1. gas-phase reaction HfCp2(NMe2)2 → HfCp2H(NMe2) + MeN=CH2: ωB97M-V//PBE0-D3(BJ) (remark: not checked against measurements) ΔH$_{rxn}$ at 298 K 150.6 kJ/mol, Gibbs free energy change of the reaction at 298 K and 1 bar 96 kJ/mol, Gibbs free energy change of the reaction at 500 K and 1 bar 58 kJ/mol, Gibbs free energy change of the reaction at 700 K and 1 bar 21 kJ/mol
2. gas-phase ligand exchange Pt(acac)2 + Si2H6 → PtH(acac) + CH3C(O)CHC(CH3)OSiH2SiH3, acac: acetylacetonate: PW6B95-D3(BJ)//ωB97X-D3(BJ) (remark: not checked against measurements) Δ$_r$H(298 K) 126.1 kJ/mol
3. gas-phase formation of RuHCl(CO)3 and BH2Cl from RuCl2(CO)3 and BH3 via ligand exchange: PW6B95-D3(BJ)//ωB97X-D3(BJ) (remark: not checked against measurements) Δ$_r$H(298 K) -85.6 kJ/mol
4. the gas-phase reaction Al(CH3)2Br → Al(CH2)Br + CH4: RPBE//PBE0-D3(BJ) (remark: not checked against measurements) Δ$_r$H(298 K) 249.9 kJ/mol